Calculated properties

We ran r2SCAN on a F–H defect pair (F$_{O}$–H$_{i}$) in ordered Hf$_{0.5}$Zr$_{0.5}$O$_2$ (Pc, no. 7) (at an O site coordinated by 1 Hf and 2 Zr (mean distance 2.11 Å), magnetic moment 0 μB in charge state +2 and 1 μB in charge state +1) (remark: one charge is never the lowest (negative U); the pair isn't bound at some charges; the host also self-traps holes; such energies were too low in their lab check) and found that its classical (Franck-Condon) emission energy for radiative hole capture at charge +1 is 3.50 eV.
When a B–Mg defect pair (B$_{Si}$–Mg$_{Si}$) in 4H-silicon carbide (both on k sites of Si, spin moment 2 μB in charge state +1 and 3 μB in charge state 0) is calculated with HSE06 (remark: the spin is unsure; a lower electronic state was found; such energies were too low in their lab check), the E$_{em}$^vert (e⁻ capture, initial q = +1) is 0.69 eV and the vertical hole photoionization energy of the defect in charge state +1 is 2.45 eV.
We ran DD-r2SCAN on Mo on Ti's site in rutile TiO2 (P42/mnm) (net spin 1 μB at charge +1 and 2 μB at charge 0) (remark: depends on the cell's size; the host also self-traps holes; such values missed their lab check) and found that its classical (Franck-Condon) emission energy for radiative hole capture at charge 0 is 1.64 eV and its vertical hole photoionization energy of the defect in charge state +1 is 3.35 eV.
We ran HSE06 on a S–vacancy defect pair (S$_{As}$–V$_{As}$) in zinc-blende gallium arsenide (total spin moment of 1 μB in the +1 charge state and 0 μB in the 0 charge state) (remark: one charge is never the lowest (negative U); such energies were too low in their lab check) and found that its E$_{em}$^vert (e⁻ capture, initial q = +1) is 0.64 eV and its vertical hole photoionization energy of the defect in charge state +1 is 0.71 eV.
We ran HISS on a C–F defect pair (C$_{i}$–F$_{i}$) in silicon-I (total spin moment of 1 μB in the 0 charge state and 0 μB in the -1 charge state) (remark: such values missed their lab check) and found that its E$_{em}$^vert (e⁻ capture, initial q = 0) is 0.30 eV, its Franck-Condon photoionization energy for electron release from charge -1 is 0.57 eV, its classical (Franck-Condon) emission energy for radiative hole capture at charge -1 is 0.85 eV and its vertical hole photoionization energy of the defect in charge state 0 is 1.12 eV.
When Pd incorporated on the Zr sublattice in monoclinic zirconia (M$_{tot}$ = 1 μ_B at q = -1, M$_{tot}$ = 0 μ_B at q = -2, metastable state at q = -2) is calculated with DD-r2SCAN (remark: a lower electronic state was found; such values missed their lab check), the E$_{em}$^vert (e⁻ capture, initial q = -1) is 1.33 eV and the Franck-Condon photoionization energy for electron release from charge -2 is 3.46 eV.
When Sc incorporated on the Hf sublattice in ferroelectric orthorhombic hafnium oxide (total spin moment of 1 μB in the 0 charge state and 0 μB in the -1 charge state) is calculated with HSE06 (remark: the same atoms are lower as another defect; such energies were too low in their lab check), the E$_{em}$^vert (e⁻ capture, initial q = 0) is 4.08 eV and the vertical hole photoionization energy of the defect in charge state 0 is 2.01 eV.
When In on Ga's site next to a vacancy of Ga in wurtzite GaN (P63mc) (net spin 1 μB at charge -2 and 0 μB at charge -3) is calculated with HISS (remark: such values missed their lab check), the E$_{em}$^vert (e⁻ capture, initial q = -2) is 0.68 eV, the Franck-Condon photoionization energy for electron release from charge -3 is 2.04 eV, the classical (Franck-Condon) emission energy for radiative hole capture at charge -3 is 2.02 eV and the vertical hole photoionization energy of the defect in charge state -2 is 3.38 eV.
When a Ge–vacancy defect pair (Ge$_{Al}$–V$_{O}$) in corundum (alumina) (total spin moment of 1 μB in the -2 charge state and 0 μB in the -3 charge state) is calculated with DD-r2SCAN (remark: the same atoms are lower as another defect; a lower electronic state was found; such values missed their lab check), the E$_{em}$^vert (e⁻ capture, initial q = -2) is 0.47 eV, the Franck-Condon photoionization energy for electron release from charge -3 is 3.31 eV, the classical (Franck-Condon) emission energy for radiative hole capture at charge -3 is 6.84 eV and the vertical hole photoionization energy of the defect in charge state -2 is 9.68 eV.
When a C–F defect pair (C$_{Si}$–F$_{O}$) in alpha-quartz silica (M$_{tot}$ = 1 μ_B at q = 0, M$_{tot}$ = 0 μ_B at q = -1, metastable state at q = -1) is calculated with DD-r2SCAN (remark: it has rearranged away from the named sites; such values missed their lab check), the E$_{em}$^vert (e⁻ capture, initial q = 0) is 0.11 eV, the Franck-Condon photoionization energy for electron release from charge -1 is 4.22 eV, the classical (Franck-Condon) emission energy for radiative hole capture at charge -1 is 6.36 eV and the vertical hole photoionization energy of the defect in charge state 0 is 10.47 eV.
When In incorporated on the Sn sublattice in cassiterite (tin dioxide) (total spin moment of 1 μB in the 0 charge state and 0 μB in the -1 charge state) is calculated with HSE06 (remark: such energies were too low in their lab check), the E$_{em}$^vert (e⁻ capture, initial q = 0) is 1.06 eV and the vertical hole photoionization energy of the defect in charge state 0 is 1.80 eV.
When N on O's site next to a vacancy of Zn in InGaZnO4 (P2/m) (with its cations ordered, on the O site with 2 Ga + 2 Zn neighbours at a mean 2.03 Å, net spin 0 μB at charge -1 and 1 μB at charge -2, in a metastable form at charge -1) is calculated with HISS (remark: one charge is never the lowest (negative U); a lower electronic state was found; such values missed their lab check), the E$_{em}$^vert (e⁻ capture, initial q = -1) is 1.96 eV, the Franck-Condon photoionization energy for electron release from charge -2 is 3.90 eV, the classical (Franck-Condon) emission energy for radiative hole capture at charge -2 is 0.14 eV and the vertical hole photoionization energy of the defect in charge state -1 is 2.08 eV.
We ran DD-r2SCAN on a H–O defect pair (H$_{i}$–O$_{i}$) in beta-gallium oxide (M$_{tot}$ = 1 μ_B at q = 0, M$_{tot}$ = 0 μ_B at q = -1, metastable state at q = -1) (remark: one charge is never the lowest (negative U); the host also self-traps holes; such values missed their lab check) and found that its classical (Franck-Condon) emission energy for radiative hole capture at charge -1 is 1.31 eV and its vertical hole photoionization energy of the defect in charge state 0 is 5.41 eV.
When a Si–vacancy defect pair (Si$_{C}$–V$_{C}$) in cubic carbon (C) (Fd$\bar{3}$m, no. 227) (total spin moment of 1 μB in the -1 charge state and 0 μB in the -2 charge state) is calculated with HSE06 (remark: such energies were too low in their lab check), the E$_{em}$^vert (e⁻ capture, initial q = -1) is 2.94 eV, the Franck-Condon photoionization energy for electron release from charge -2 is 3.10 eV, the classical (Franck-Condon) emission energy for radiative hole capture at charge -2 is 2.19 eV and the vertical hole photoionization energy of the defect in charge state -1 is 2.35 eV.
When a Zn–vacancy defect pair (Zn$_{Al}$–V$_{N}$) in 2H-aluminum nitride (total spin moment of 0 μB in the +2 charge state and 1 μB in the +1 charge state) is calculated with r2SCAN (remark: such energies were too low in their lab check), the E$_{em}$^vert (e⁻ capture, initial q = +2) is 3.00 eV and the vertical hole photoionization energy of the defect in charge state +2 is 1.91 eV.
When a vacancy of Be in wurtzite BeO (P63mc) (net spin 3 μB at charge +1 and 2 μB at charge 0) is calculated with HSE06 (remark: such energies were too low in their lab check), the E$_{em}$^vert (e⁻ capture, initial q = +1) is 7.39 eV, the Franck-Condon photoionization energy for electron release from charge 0 is 9.32 eV, the classical (Franck-Condon) emission energy for radiative hole capture at charge 0 is 0.25 eV and the vertical hole photoionization energy of the defect in charge state +1 is 2.17 eV.